Simulation summary

When the reaction O-Ni(acac)* + H2O → O-Ni(OH)* + Hacac (co-reactant's ligand exchange; following O-H* + Ni(acac)2 → O-Ni(acac)* + Hacac; the grafted Ni is bonded to one O and one OH of the surface) on α-cristobalite SiO$_2$(101) terminated by 4.9 non-geminal single silanol groups per nm² (surface supercell of 1.63 nm²) is calculated with transition-state theory on HSE06-D3(BJ)//r2SCAN+rVV10 (remark: r2SCAN+rVV10 missed its lab check on barriers; the products lie above the transition state; the saddle may be that of another motion), the log10 of the rate constant of crossing the barrier in s⁻¹ (from the adsorbed state, 300 °C) is -2.7 and the log10 of the rate constant of crossing the barrier in s⁻¹ (from the adsorbed state, 400 °C) is -0.4.